Computed values

r2SCAN+rVV10, averaged at 300 K predicts that YBiCl6 (R3) has a mean hole mass of 7.68 mₑ.
r2SCAN+rVV10, averaged at 300 K gives Al1 Be3 Ga7 I16 (P1) a mean hole mass of 1.76 mₑ.
r2SCAN+rVV10, averaged at 300 K predicts that Bi1 F6 Rb1 (R$\bar{3}$) has a mean hole mass of 11.84 mₑ.
r2SCAN, averaged at 300 K gives F5 I1 (Cm) a mean hole mass of 10.99 mₑ.
r2SCAN+rVV10, averaged at 300 K predicts that Bi1 Cd1 Cl1 O2 (P2$_{1}$/m) has a mean hole mass of 2.69 mₑ.
r2SCAN+rVV10, averaged at 300 K predicts that Cl2 Ga1 (Pnna) has a mean hole mass of 2.72 mₑ.
r2SCAN, averaged at 300 K predicts that calcite-type InBO$_{3}$ has a mean hole mass of 1.78 mₑ.
r2SCAN, averaged at 300 K gives Hf1 O8 W2 (P$\bar{3}$m1) a mean hole mass of 4.69 mₑ.
r2SCAN+D4, averaged at 300 K predicts that Cd1 Cl2 (R$\bar{3}$m) has a mean hole mass of 1.83 mₑ.
r2SCAN+rVV10, averaged at 300 K gives GeClF3 (R3m) a mean hole mass of 14.03 mₑ.
r2SCAN+rVV10, averaged at 300 K gives AsClF4 (P1) a mean hole mass of 6.98 mₑ.
r2SCAN+rVV10, averaged at 300 K predicts that O4 Sn1 Zr1 (P2/c) has a mean hole mass of 2.88 mₑ.
r2SCAN+rVV10, averaged at 300 K gives Be1 F5 Tl1 (I$\bar{4}$) a mean hole mass of 2.49 mₑ.
r2SCAN+rVV10, averaged at 300 K predicts that F6 In1 Y1 (P2$_{1}$/m) has a mean hole mass of 5.33 mₑ.
r2SCAN+rVV10, averaged at 300 K gives InZrF7 (P21) a mean hole mass of 26.99 mₑ.
r2SCAN+rVV10, averaged at 300 K predicts that HfSnO4 (Pmmm) has a mean hole mass of 1.81 mₑ.
r2SCAN+rVV10, averaged at 300 K gives InGa(BO3)2 (R-3) a mean hole mass of 2.05 mₑ.
r2SCAN+rVV10, averaged at 300 K predicts that dolomite-type BaTi(BO3)2 (R-3) has a mean hole mass of 2.38 mₑ.
r2SCAN, averaged at 300 K gives TlSbF6 (R-3) a mean hole mass of 4.75 mₑ.
r2SCAN+rVV10, averaged at 300 K predicts that Ca1 Hg1 O2 (R$\bar{3}$m) has a mean hole mass of 1.53 mₑ.
r2SCAN+rVV10, averaged at 300 K gives Ge1 In1 Li1 O4 (Pnma) a mean hole mass of 2.33 mₑ.
r2SCAN, averaged at 300 K predicts that TlIF6 (R-3) has a mean hole mass of 1.80 mₑ.
r2SCAN+rVV10, averaged at 300 K gives Ga1 Ge1 Li1 O4 (P4$_{1}$22) a mean hole mass of 4.56 mₑ.
r2SCAN, averaged at 300 K predicts that Na2SnCl6 (R3) has a mean hole mass of 18.37 mₑ.